{"formula": "monoclinic ordered Sn0.25Ge0.75Te", "sg": "#6", "case": "neutral Sn-on-Te antisite defect (site 4 of 4), pure-element reservoirs, 32-atom supercell", "xc": "LDA", "remark": "doubtful: it includes the strain energy of another functional's geometry", "E_f [eV]": 1.40}
{"formula": "Y8BTe4S3", "sg": "R-3m", "case": "neutral Y vacancy (6-fold site), 32-atom cell, from the pure elements", "xc": "HSE06", "remark": "doubtful: it includes the strain energy of another functional's geometry", "E_f [eV]": 2.67}
{"formula": "tetragonal Sc2Y2O", "sg": "#123", "case": "neutral Sc vacancy (12-fold site), pure-element reservoirs, 30-atom supercell", "xc": "HSE06", "remark": "doubtful: it includes the strain energy of another functional's geometry", "E_f [eV]": 1.89}
{"formula": "rhombohedral ordered InP0.375As0.625", "sg": "#160", "case": "neutral In vacancy (site 5 of 8), pure-element reservoirs, 48-atom supercell", "xc": "SevenNet-l3i5 (machine-learned potential)", "E_f [eV]": 2.41}
{"formula": "RuNiAl12", "sg": "Amm2", "case": "neutral Ru interstitial, 28-atom cell, from the pure elements", "xc": "r2SCAN", "E_f [eV]": -0.47}
{"formula": "tetragonal Sn2La9Mg", "sg": "#123", "case": "neutral native La interstitial, pure-element reservoirs, 24-atom supercell", "xc": "vdW-DF-C09", "remark": "doubtful: it includes the strain energy of another functional's geometry", "E_f [eV]": 1.74}
{"formula": "hexagonal perovskite Ru2CaBa3O9", "case": "neutral native Ru interstitial, pure-element reservoirs, 30-atom supercell", "xc": "HSE06", "remark": "not the ground state", "E_f [eV]": 2.14}
{"formula": "rhombohedral silver indium disulfide", "sg": "#160", "case": "neutral native Ag interstitial, pure-element reservoirs, 28-atom supercell", "xc": "HSE06", "remark": "doubtful: it includes the strain energy of another functional's geometry", "E_f [eV]": 1.09}
{"formula": "monoclinic In2S5", "sg": "#9", "case": "neutral S vacancy (site 3 of 5), In-rich limit, 28-atom supercell", "xc": "AM05", "remark": "doubtful: it includes the strain energy of another functional's geometry", "E_f [eV]": -0.09}
{"formula": "triclinic CuI3", "sg": "#2", "case": "neutral Cu vacancy, Cu-rich limit, 32-atom supercell", "xc": "r2SCAN", "E_f [eV]": 0.86}
{"formula": "tetragonal Al7AgLa2", "sg": "#115", "case": "neutral Al vacancy (site 3 of 5), pure-element reservoirs, 40-atom supercell", "xc": "PBEsol", "E_f [eV]": 0.77}
{"formula": "tetragonal NbTi2Ge2", "sg": "#127", "case": "neutral Nb-on-Ti antisite defect, pure-element reservoirs, 40-atom supercell", "xc": "r2SCAN", "E_f [eV]": 0.27}
{"formula": "tetragonal AgBa8As5", "sg": "#82", "case": "neutral Ba vacancy (site 2 of 2), pure-element reservoirs, 28-atom supercell", "xc": "r2SCAN", "E_f [eV]": 2.26}
{"formula": "Sr3IrO6", "sg": "P21/c", "case": "neutral Sr vacancy (8-fold site), 40-atom cell, from the pure elements", "xc": "PBEsol", "remark": "not the ground state; doubtful", "E_f [eV]": 6.26}
{"formula": "double perovskite OsFeCa2O6", "case": "neutral interstitial F atom, pure-element reservoirs, 40-atom supercell", "xc": "mBEEF", "remark": "doubtful: it includes the strain energy of another functional's geometry", "E_f [eV]": 0.09}
{"formula": "orthorhombic Al4Ga4P5As3", "sg": "#25", "case": "neutral native P interstitial, pure-element reservoirs, 32-atom supercell", "xc": "optPBE-vdW", "remark": "doubtful: it includes the strain energy of another functional's geometry", "E_f [eV]": 3.48}
{"formula": "hexagonal Nb2Zr3Ge3", "sg": "#193", "case": "neutral Ge vacancy, pure-element reservoirs, 32-atom supercell", "xc": "r2SCAN", "E_f [eV]": 3.91}
{"formula": "SrCuTeO6", "sg": "P312", "case": "neutral Sr interstitial, 27-atom cell, from the pure elements", "xc": "PBEsol", "E_f [eV]": -5.69}
{"formula": "triclinic GaPdF6", "sg": "#2", "case": "neutral F vacancy (site 3 of 3), pure-element reservoirs, 32-atom supercell", "xc": "r2SCAN", "E_f [eV]": 2.31}
{"formula": "monoclinic AlInYN3", "sg": "#4", "case": "neutral Al vacancy, pure-element reservoirs, 36-atom supercell", "xc": "HSE06", "E_f [eV]": 9.77}
{"formula": "orthorhombic PtNb4", "sg": "#69", "case": "neutral Nb-on-Pt antisite defect, Nb-rich limit, 35-atom supercell", "xc": "PBEsol", "E_f [eV]": -0.13}
{"formula": "triclinic AuMgF5", "sg": "#2", "case": "neutral Mg vacancy, pure-element reservoirs, 28-atom supercell", "xc": "r2SCAN+D3(BJ)", "E_f [eV]": 13.07}
{"formula": "tetragonal In5CoLa", "sg": "#123", "case": "neutral In-on-Co antisite defect, pure-element reservoirs, 28-atom supercell", "xc": "PET-OMat-S (machine-learned potential)", "E_f [eV]": 0.76}
{"formula": "orthorhombic Zn3MgSi2O8", "sg": "#44", "case": "neutral Zn vacancy (4-fold site), pure-element reservoirs, 28-atom supercell", "xc": "vdW-DF-cx", "remark": "doubtful: it includes the strain energy of another functional's geometry", "E_f [eV]": 5.12}